Calculated properties

We ran transition-state theory on HSE06-D3(BJ)//r2SCAN+rVV10 on pentakis(dimethylamido)tantalum adsorbed on a full inhibitor layer of bis(dimethylamino)dimethylsilane (bound by SiMe2(NMe2)2 + H* → SiC4H12N* + C2H7N; 0.7 per nm²) on methylated a-SiO2 representing SiOCH, with surface densities of 2.8 nm⁻² for Si-CH3 and 1.4 nm⁻² for OH (1.45 nm² supercell) (remark: not checked against measurements; one patch of a glass that a learned potential made; the slab may have a lower form; with estimated vibrations) and found that its log10 of the rate coefficient for molecular desorption in s⁻¹ at 150 °C is 10.9 and its log10 of the rate coefficient for molecular desorption in s⁻¹ at 250 °C is 12.6.